Simulation summary

At the HSE06@PBE level, 6H-carborundum [P63mc] shows a theoretical electronic band gap of 2.94 eV. As measured, it has a band gap of 2.86 eV (6H, 300 K).
At the PBEsol+U level, ordered CaZr0.5Ti0.5O3 [P4/mmm] shows a theoretical electronic band gap of 2.02 eV.
At the WC level, KCdF3 [Pm-3m] (on the lattice of KZnF3) shows a theoretical electronic band gap of 2.98 eV.
According to GW (G0W0 from PBE), lithium iodide (LiI) [Fm-3m] has a theoretical electronic band gap of 6.11 eV. As measured, it has a band gap of 5.9 eV.
According to GW (G0W0 from PBEsol), ZnS [F-43m] (on the lattice of ZnSe) has a theoretical electronic band gap of 2.56 eV. In the lab, unstrained ZnS (β, zincblende, F-43m) shows a band gap of 3.84 eV.
At the revPBE+D3 level, an ultrathin sheet of PbBi2Se4 shows a theoretical electronic band gap of 1.05 eV.
At the DFT-PBEsol level, BaAg5 [P6/mmm] (on the lattice of BaSn5) shows a theoretical electronic band gap of 0.00 eV.
According to WC, Mg2Al5 [I4/mmm] (+2.4% uniaxial strain along [110]) has a theoretical electronic band gap of 0.00 eV.
According to DFT (LDA), Mg4Zn3O7 [R-3m] (+2.25% uniaxial strain along [0001]) has a theoretical electronic band gap of 2.50 eV.
At the DFT-PBE level, PbCdSnTe4 [R3m] shows a theoretical electronic band gap of 0.00 eV.
According to DFT-PBE, InAlB2P4 [R3m] (remark: doubtful: the gap is so narrow that the bands may be crossed or inverted) has a theoretical electronic band gap of 0.07 eV.
According to DFT-PBE, Cs2LaYZn2Te6 [C2/m] has a theoretical electronic band gap of 1.53 eV.
At the GLLB-SC level, ordered AlP0.5As0.5 [P3m1] shows a theoretical electronic band gap of 2.94 eV.
According to GW (G0W0 from PBE), Ge4SSe2Te [Pm] has a theoretical electronic band gap of 0.84 eV.
At the RPBE level, an ultrathin sheet of indium(II) telluride (InTe) shows a theoretical electronic band gap of 1.21 eV.
At the DFT (LDA) level, IrP4 [Immm] shows a theoretical electronic band gap of 0.00 eV.